DFT results

crystal & symmetry & system & method & energy relative to the unstrained cell [meV/atom] & mean in-plane stress, positive in tension [GPa] \\
\hline
ordered Na$_{0.5}$Li$_{0.5}$NbO$_3$ & R3 & ε$_{biax}$ = -0.5% in the (10-10) plane & DFT (PBE) & 0.464 & -0.961 \\